First-principles data

Formula	Space group	Theory	Net magnetic moment [μB per atom]
lanthanum nickel oxide La2NiO4	No. 139	r2SCAN+U+rVV10	0.0
palladium rhodium selenide Pd2RhSe6	No. 148	r2SCAN	0.0
cubic double perovskite IrNiO6Sr2	-	PBE	0.5
MgCo6Ge6	P6/mmm	r2SCAN	0.0
gold scandium fluoride Au2Sc3F15	No. 2	r2SCAN	0.0
Bi3Cl3O4Sr	No. 107	HSE06+D3	0.0
rubidium thallium indium fluoride RbTl2InF6	No. 148	HSE06	0.0
AsF6H	No. 2	r2SCAN+D4	0.0
manganese nickel tin arsenide Mn4Ni4SnAs3	No. 121	r2SCAN	1.3
nickel beryllium boride Ni5Be4B	No. 83	r2SCAN	0.1
yttrium iron molybdenum oxide Y3Fe2Mo2O13	No. 1	r2SCAN+U	0.1
zinc nickel oxide ZnNi2O4	No. 91	r2SCAN+U	0.3
intermetallic Hf4ReCu3	No. 229	PBE	0.0
barium magnesium antimonide BaMg5Sb4	No. 160	HSEsol	0.0
intermetallic NaPtZn2	No. 225	r2SCAN	0.0
NNb2S	No. 194	r2SCAN+rVV10	0.0